We ran r2SCAN+rVV10 on hydroxylated monoclinic ZrO2(-111) (4.5 bridging OH per nm²) with adsorbed CF3COOH (coverage 0.75 per nm², intact) (remark: not checked against measurements; at best metastable, as a reacted form is lower in r2SCAN+rVV10; a bond of the surface opens) and found that its adsorption energy (negative if bound) is -1.57 eV.